Computed values

ordered Cd0.5Zn0.5Te (space group R3m), -1% equibiaxial strain in (0001) by HSE06@PBE -> calculated minimum vertical band gap 1.598 eV
WGe2 (space group I4/mmm), +2.4% biaxial (110) strain at constant perpendicular cell length by DFT-HSE06 -> DOS within ~0.2 eV of E_F 0.145 states/eV per atom, strain energy per atom 26.23 meV/atom, ⟨σ_∥⟩ (tension positive) 10.94 GPa
Ga3Al5N7As (space group P3m1) by PET-OMat-S (machine-learned potential) (remark: without LO-TO splitting) -> maximum zone-center phonon frequency (no LO-TO splitting) 789 cm^-1
InGa6Sb4As3 (space group R3m) by DFT-HSE06 (remark: doubtful: it includes the strain energy of another functional's geometry) -> E_form -0.27 eV atom⁻¹
Ba5Ga5Sn (space group P-6m2), +3.6% biaxial strain in the (0001) plane by DFT-r2SCAN -> perpendicular strain ε_⊥ along the (0001) normal -3.454 %
BiTe (space group Fm-3m) by PBEsol+SOC -> DOS within ~0.2 eV of E_F 0.564 states/eV per atom, avg. Fermi velocity v_F 10.55 10⁵ m/s
Si4CSn2Ge (space group P1) by optPBE-vdW -> DOS within ~0.4 eV of E_F 0.278 states/eV per atom
HfTi2N3 (space group P2_1/m) by DFT-PBEsol (remark: without LO-TO splitting) -> maximum zone-center phonon frequency (no LO-TO splitting) 611 cm^-1
Ru4PtNi (space group Cm), 50% unlike-species pairs, Cm ordering by DFT-PBEsol -> DOS within ~0.4 eV of E_F 1.171 states/eV per atom, shear modulus (VRH average) 137.6 GPa, polycrystalline Young's modulus (Hill) 360.4 GPa, energy relative to the ordered Amm2 structure 1.958 meV/atom, Hill-averaged Poisson ratio 0.310, longitudinal wave speed c_L in a polycrystal 6.016 km s⁻¹
Ca2AgBiSe4 (space group P2/m) by DFT-r2SCAN -> bulk modulus K 56 GPa
Zr3Pt2NiSi3 (space group Imm2) by DFT-PBEsol -> atomic volume 17.8 Å3/atom
hexagonal BaF2 by WC -> orientationally averaged effective hole mass (harmonic average) 2.278 m_0, median photon energy of the optical transitions 12.31 eV